| compound | system | theory | remark | result |
|---|---|---|---|---|
| amorphous InGaZnO4 of low density (5.24 g/cm³) | O atom (bonded to 1 In, 1 Ga and 2 Zn; 3.57 Å from the defect) at interstitial H (charge -1; as H on metal; nearest metals Zn at 1.6 Å, Zn at 2.6 Å, Ga at 2.7 Å, Zn at 3.1 Å and In at 3.1 Å) | LAK on r2SCAN geometries | such values missed their lab check; a learned potential made the glass; usually not the lowest form at this charge | quadrupole coupling C_Q of ¹⁷O -2.50 MHz |
| a-SiO₂ with 4.1 surface OH sites per nm² | band of the bend of OH bonded to Si (mixed with the Si-O stretch of OH bonded to Si; motion of the slab's own bonds; the higher in wavenumber of 2 such; one mode per cell) at the reacting site before the step O-H* + SiMe3Cl → O-SiMe2Cl* + CH4, slab model with a cell area of 1.5 nm² | r2SCAN+rVV10 | one small patch, and a learned potential made the glass; less sure, as it couples to atoms that were held | share of the named motion in the band 61 % |